Simulation summary

According to rev-vdW-DF2, Si2Cl6 on CoSi(100) (Co/Si termination) precovered by N,N′-diisopropylacetamidinate at 1.3 per nm² (1.56 nm² cell, iPr-amd: N,N'-diisopropylacetamidinate) has a shortest adsorbate-to-substrate Si–Co bond distance of 2.28 Å, a shortest adsorbate-to-substrate Cl–Co bond distance of 2.24 Å, a length of the longest Cl-Si bond within the adsorbed species of 2.37 Å and a Si-Si bond length of the adsorbed species of 2.40 Å.
According to rev-vdW-DF2, cyclo[C(CH2CH3)(SiI)CHCHCHCH]* on Co/Si-terminated CoSi2(110) has a shortest adsorbate-to-substrate Si–Co bond distance of 2.15 Å, a nearest-neighbor distance from adsorbate Si to surface Si of 2.40 Å, a shortest adsorbate-to-substrate I–Co bond distance of 2.82 Å, a shortest adsorbate-to-substrate C–Si bond distance of 1.95 Å, a d_max(C-C) within the adsorbate of 1.57 Å and a C–Si bond length in the adsorbate of 1.93 Å.